Calculated properties

La4GaN2 (Cmcm); DFT (r2SCAN); plasma frequency: 2.00 eV; rms Fermi velocity: 2.39 ×10⁵ m/s; resistivity times mean free path: 31.4 ×10⁻¹⁶ Ω m²; lowest plasma frequency: 1.36 eV; highest plasma frequency: 2.35 eV; resistivity times mean free path along best axis: 24.2 ×10⁻¹⁶ Ω m²
CaNi₂(O₂)(PO₄)₂ (Fddd); r2SCAN+U; plasma frequency: 1.14 eV; rms Fermi velocity: 1.47 ×10⁵ m/s; resistivity times mean free path: 58.3 ×10⁻¹⁶ Ω m²; lowest plasma frequency: 1.12 eV; highest plasma frequency: 1.16 eV; resistivity times mean free path along best axis: 53.3 ×10⁻¹⁶ Ω m²
La₃BCCl₃ (P1̄); DFT (r2SCAN); plasma frequency: 1.30 eV; rms Fermi velocity: 2.81 ×10⁵ m/s; resistivity times mean free path: 83.3 ×10⁻¹⁶ Ω m²; lowest plasma frequency: 0.48 eV; highest plasma frequency: 2.12 eV; resistivity times mean free path along best axis: 31.7 ×10⁻¹⁶ Ω m²
ZrTi2Cu (Immm); DFT (r2SCAN); plasma frequency: 3.45 eV; rms Fermi velocity: 2.94 ×10⁵ m/s; resistivity times mean free path: 12.9 ×10⁻¹⁶ Ω m²; lowest plasma frequency: 3.04 eV; highest plasma frequency: 3.95 eV; resistivity times mean free path along best axis: 10.2 ×10⁻¹⁶ Ω m²
Y₄N₂S (C2/m); DFT (r2SCAN); plasma frequency: 1.91 eV; rms Fermi velocity: 2.61 ×10⁵ m/s; resistivity times mean free path: 37.3 ×10⁻¹⁶ Ω m²; lowest plasma frequency: 1.53 eV; highest plasma frequency: 2.13 eV; resistivity times mean free path along best axis: 29.6 ×10⁻¹⁶ Ω m²
Sr₂MgGa₂ (P4/mbm); DFT (r2SCAN); plasma frequency: 3.69 eV; rms Fermi velocity: 4.64 ×10⁵ m/s; resistivity times mean free path: 18.0 ×10⁻¹⁶ Ω m²; lowest plasma frequency: 3.06 eV; highest plasma frequency: 3.96 eV; resistivity times mean free path along best axis: 16.6 ×10⁻¹⁶ Ω m²
Na2CeCrSe4 (P2/m); DFT (r2SCAN); plasma frequency: 0.86 eV; rms Fermi velocity: 1.03 ×10⁵ m/s; resistivity times mean free path: 103 ×10⁻¹⁶ Ω m²; lowest plasma frequency: 0.67 eV; highest plasma frequency: 0.97 eV; resistivity times mean free path along best axis: 73.4 ×10⁻¹⁶ Ω m²
Y₃NiN (Cmcm); DFT (r2SCAN); plasma frequency: 2.03 eV; rms Fermi velocity: 2.33 ×10⁵ m/s; resistivity times mean free path: 30.0 ×10⁻¹⁶ Ω m²; lowest plasma frequency: 0.69 eV; highest plasma frequency: 2.58 eV; resistivity times mean free path along best axis: 19.0 ×10⁻¹⁶ Ω m²
Ba8IrAu2 (C2/m); r2SCAN+rVV10; plasma frequency: 1.75 eV; rms Fermi velocity: 2.76 ×10⁵ m/s; resistivity times mean free path: 47.3 ×10⁻¹⁶ Ω m²; lowest plasma frequency: 1.66 eV; highest plasma frequency: 1.88 eV; resistivity times mean free path along best axis: 42.2 ×10⁻¹⁶ Ω m²
La₃PdGe₃ (Imm2); DFT (r2SCAN); plasma frequency: 1.84 eV; rms Fermi velocity: 2.86 ×10⁵ m/s; resistivity times mean free path: 43.3 ×10⁻¹⁶ Ω m²; lowest plasma frequency: 0.59 eV; highest plasma frequency: 2.67 eV; resistivity times mean free path along best axis: 21.3 ×10⁻¹⁶ Ω m²
SrCa₂YRh (P4/mmm); DFT (r2SCAN); plasma frequency: 2.88 eV; rms Fermi velocity: 4.68 ×10⁵ m/s; resistivity times mean free path: 29.6 ×10⁻¹⁶ Ω m²; lowest plasma frequency: 2.78 eV; highest plasma frequency: 3.06 eV; resistivity times mean free path along best axis: 27.2 ×10⁻¹⁶ Ω m²
Ca₆NiAs₂ (P6̄2m); r2SCAN+rVV10; plasma frequency: 1.27 eV; rms Fermi velocity: 2.22 ×10⁵ m/s; resistivity times mean free path: 82.9 ×10⁻¹⁶ Ω m²; lowest plasma frequency: 0.34 eV; highest plasma frequency: 2.15 eV; resistivity times mean free path along best axis: 30.6 ×10⁻¹⁶ Ω m²
Zr4TaC4 (I4/m); DFT (r2SCAN); plasma frequency: 3.34 eV; rms Fermi velocity: 3.84 ×10⁵ m/s; resistivity times mean free path: 19.0 ×10⁻¹⁶ Ω m²; lowest plasma frequency: 3.08 eV; highest plasma frequency: 3.46 eV; resistivity times mean free path along best axis: 19.0 ×10⁻¹⁶ Ω m²
Ca₅Al₂Sn (I4/mcm); DFT (r2SCAN); plasma frequency: 1.28 eV; rms Fermi velocity: 2.35 ×10⁵ m/s; resistivity times mean free path: 80.0 ×10⁻¹⁶ Ω m²; lowest plasma frequency: 1.20 eV; highest plasma frequency: 1.32 eV; resistivity times mean free path along best axis: 76.1 ×10⁻¹⁶ Ω m²